First-principles data

PET-OMat-S (machine-learned potential) run on ordered Si0.5Sn0.5 (space group F-43m), -1% uniaxial strain along [111] finished: energy relative to the unstrained structure = 0.982 meV per atom, uniaxial stress (+ tensile, − compressive) = -1.086 GPa
DFT-PBEsol run on Ge3Hf3N8 (space group P-6), -2% biaxial strain in the (0001) plane finished: energy relative to the unstrained structure = 8.757 meV per atom, avg. in-plane stress (+ = tension) = -4.415 GPa
rigid-ion Morse (force field) run on ordered Al2Mg0.5Zn0.5O4 (space group F-43m), +2% biaxial strain in the (111) plane, other dimensions held finished: energy relative to the unstrained structure = 11.53 meV per atom, avg. in-plane stress (+ = tension) = 9.439 GPa
MACE-MPA-0 (machine-learned potential) run on CoAgCu3 (space group Imm2), -1% uniaxial strain along [010] finished: energy relative to the unstrained structure = 0.181 meV per atom, uniaxial stress (+ tensile, − compressive) = -0.425 GPa
r2SCAN+D3(BJ) run on Sn2GeSe6 (space group P-31m), +2.4% biaxial strain in the (0001) plane, other dimensions held finished: energy relative to the unstrained structure = 12.69 meV per atom, avg. in-plane stress (+ = tension) = 3.248 GPa
PET-OMAD-S (machine-learned potential) run on Sc4AlN5 (space group R-3m), +2.4% biaxial strain in the (0001) plane finished: energy relative to the unstrained structure = 17.33 meV per atom, avg. in-plane stress (+ = tension) = 10.57 GPa
MACE-MPA-0 (machine-learned potential) run on Rb2MoO4 (space group C2/m), +2% uniaxial strain along [100] finished: energy relative to the unstrained structure = 0.708 meV per atom, uniaxial stress (+ tensile, − compressive) = 0.504 GPa
rigid-ion Morse (force field) run on ordered Ba0.5Sr0.5Zr0.5Ti0.5O3 (space group Pmm2), -1.6% uniaxial strain along [001] (remark: doubtful) finished: energy relative to the unstrained structure = 2.906 meV per atom, uniaxial stress (+ tensile, − compressive) = -4.326 GPa
rVV10 run on ordered GeTe0.5Se0.5 (space group Pmc21), +2.4% biaxial strain in the (001) plane, other dimensions held finished: energy relative to the unstrained structure = 7.809 meV per atom, avg. in-plane stress (+ = tension) = 1.757 GPa
PET-OMAD-S (machine-learned potential) run on Ni3Sb (space group P63/mmc), +0.5% biaxial strain in the (0001) plane finished: energy relative to the unstrained structure = 0.527 meV per atom, avg. in-plane stress (+ = tension) = 1.338 GPa
EAM (force field) run on alpha-Zr (space group P63/mmc), +1% uniaxial strain along [0001] finished: energy relative to the unstrained structure = 0.865 meV per atom, uniaxial stress (+ tensile, − compressive) = 1.201 GPa
MACE-MPA-0 (machine-learned potential) run on CoNi2Si6 (space group Immm), -1.5% biaxial strain in the (001) plane, other dimensions held finished: energy relative to the unstrained structure = 8.399 meV per atom, avg. in-plane stress (+ = tension) = -7.151 GPa
PET-OMat-S (machine-learned potential) run on ordered Sn0.5Si0.5O2 (space group Cmmm), +1.5% biaxial strain in the (001) plane, other dimensions held finished: energy relative to the unstrained structure = 6.379 meV per atom, avg. in-plane stress (+ = tension) = 6.378 GPa
GFN1-xTB (tight binding) run on TiO2 (space group P3121), -1.5% uniaxial strain along [0001] finished: energy relative to the unstrained structure = 0.530 meV per atom, uniaxial stress (+ tensile, − compressive) = -0.639 GPa
DFT (LDA) run on Rb2CsScF6 (space group I4/m), +2.4% biaxial strain in the (110) plane, other dimensions held finished: energy relative to the unstrained structure = 7.555 meV per atom, avg. in-plane stress (+ = tension) = 2.510 GPa
MACE-MPA-0 (machine-learned potential) run on TiNbSi4 (space group Amm2), -4.5% biaxial strain in the (001) plane, other dimensions held finished: energy relative to the unstrained structure = 88.96 meV per atom, avg. in-plane stress (+ = tension) = -24.49 GPa
DFT-PBE run on Bi7Sb (space group R3m), +2% uniaxial strain along [0001], other dimensions held finished: energy relative to the unstrained structure = 1.267 meV per atom, uniaxial stress (+ tensile, − compressive) = 0.553 GPa
PET-OMat-S (machine-learned potential) run on L12 MnNi3 (space group Pm-3m), +1% biaxial strain in the (111) plane, other dimensions held finished: energy relative to the unstrained structure = 2.934 meV per atom, avg. in-plane stress (+ = tension) = 4.059 GPa
PET-MAD-S 1.6 (machine-learned potential) run on PbSO3 (space group P21/m), +2.25% biaxial strain in the (010) plane, other dimensions held finished: energy relative to the unstrained structure = 5.925 meV per atom, avg. in-plane stress (+ = tension) = 2.566 GPa
DFT-PBEsol run on Ti2TaNi2PdGe3 (space group Amm2), -1.5% biaxial strain in the (001) plane finished: energy relative to the unstrained structure = 6.370 meV per atom, avg. in-plane stress (+ = tension) = -4.739 GPa
DFT-PBEsol run on Sn2GeSiO8 (space group Cmmm), -1.2% uniaxial strain along [001] finished: energy relative to the unstrained structure = 1.652 meV per atom, uniaxial stress (+ tensile, − compressive) = -4.203 GPa
PET-MAD-S 1.6 (machine-learned potential) run on Hf3CN2 (space group P-3m1), +1.6% biaxial strain in the (0001) plane finished: energy relative to the unstrained structure = 7.750 meV per atom, avg. in-plane stress (+ = tension) = 6.457 GPa
PET-MAD-S 1.6 (machine-learned potential) run on PbGe3Si2N8 (space group Pm), -3.6% uniaxial strain along [010] finished: energy relative to the unstrained structure = 19.74 meV per atom, uniaxial stress (+ tensile, − compressive) = -14.50 GPa
MACE-MPA-0 (machine-learned potential) run on BaZrGe2 (space group Pmn21), +2% uniaxial strain along [010], other dimensions held finished: energy relative to the unstrained structure = 2.482 meV per atom, uniaxial stress (+ tensile, − compressive) = 1.516 GPa
PET-MAD-S 1.6 (machine-learned potential) run on MgCu2TiO4 (space group C2/m), +1% biaxial strain in the (100) plane finished: energy relative to the unstrained structure = 1.585 meV per atom, avg. in-plane stress (+ = tension) = 2.222 GPa
r2SCAN+D4 run on tetragonal BiOBr, -0.75% uniaxial strain along [100] finished: energy relative to the unstrained structure = 0.351 meV per atom, uniaxial stress (+ tensile, − compressive) = -0.700 GPa
DFT-PBEsol run on GeSiN2O (space group P21), +2.25% biaxial strain in the (100) plane (remark: doubtful: it includes the strain energy of another functional's geometry) finished: energy relative to the unstrained structure = 11.73 meV per atom
CHGNet 0.3.0+D3(BJ) (machine-learned potential) run on β-GaSe (space group P63/mmc), -2.4% biaxial strain in the (0001) plane finished: energy relative to the unstrained structure = 7.132 meV per atom, avg. in-plane stress (+ = tension) = -1.722 GPa
DFT-PBEsol run on TaNbO5 (space group Pm), -2.25% uniaxial strain along [100] finished: energy relative to the unstrained structure = 5.222 meV per atom, uniaxial stress (+ tensile, − compressive) = -5.285 GPa
DFT-PBE run on NaTlSb2Se4 (space group C2/m), +2% uniaxial strain along [001] finished: energy relative to the unstrained structure = 1.406 meV per atom, uniaxial stress (+ tensile, − compressive) = 0.771 GPa
DFT-PBE run on RbAu3S2 (space group C2/m), -0.75% uniaxial strain along [010] finished: energy relative to the unstrained structure = 0.823 meV per atom, uniaxial stress (+ tensile, − compressive) = -1.111 GPa
DFT-PBEsol run on ordered Mg0.25Cd0.25Zn0.5O (space group Cm), +3% uniaxial strain along [010], other dimensions held finished: energy relative to the unstrained structure = 5.711 meV per atom, uniaxial stress (+ tensile, − compressive) = 4.963 GPa